Simulation summary

formula  system  method  remark  infrared intensity (per cell, field normal to the surface) [km/mol]
sphalerite-type ZnS(110) with a 2:1 mix of molecular and dissociated (SH + H) H2S, totaling one molecule per surface Zn  band of the rock of CH3 bonded to Si (mixed with the antisymmetric Si-C stretch of CH3 bonded to Si; the 2nd highest in wavenumber of 3 such; 2 modes per cell) at the reacting site after the step S-H* + SiMe3(NMe2) → S-SiMe3* + HNMe2, 1.2 nm² cell  PBEsol  not checked against measurements; the product may have lower forms  1.9
alpha-cristobalite SiO2 (101) surface carrying 4.9 × 10¹⁴ single silanols/cm²  band of the antisymmetric Hf-Cl stretch of Cl bonded to Hf (mixed with the skeletal bend at Si bonded to four O; 2 modes per cell) at the reacting site after the step Si-O-H* + HfCl4 → Si-O-HfCl3* + HCl (earlier: SiCl4 binds at O-H and loses Cl as HCl, then H2O replaces the grafted group's Cl with OH, releasing HCl (three times)), 1.6 nm² cell  r2SCAN+rVV10  not checked against measurements; the product may have lower forms; less sure, as it couples to atoms that were held  2.9